Within r2SCAN+rVV10, C24H24MnN6O8S2 in P-1 is found to have a mean atoms-in-molecules (AIM) basin volume for N of 13.8 Å3, a mean atoms-in-molecules (AIM) basin volume for H of 4.6 Å3, a mean atoms-in-molecules (AIM) basin volume for Mn of 10.2 Å3, a mean atoms-in-molecules (AIM) basin volume for C of 10.2 Å3, a mean atoms-in-molecules (AIM) basin volume for O of 16.6 Å3 and a mean atoms-in-molecules (AIM) basin volume for S of 5.1 Å3.